First-principles data

Crystal	System	Functional	Remark	ΔI$_{IR}$ gained per cell (equal-height single line) [km/mol]
Si(001)-(2×1) surface covered with adsorbed hydrogen	gain peak (mostly the antisymmetric B-H stretch of BH2 bonded to Ge and Si) in the infrared difference spectrum (after less before, reacting groups only, field normal to the surface, 20 cm-1 line width) of the step BH3(g) + H* → BH2* + H2(g) (at a surface Ge atom next to Si), supercell cross-section 2.4 nm²	r2SCAN+rVV10	not checked against measurements; this method's intensities are noisy on Si and Ge, and weak ones by twofold or more; the product may have lower forms	9.0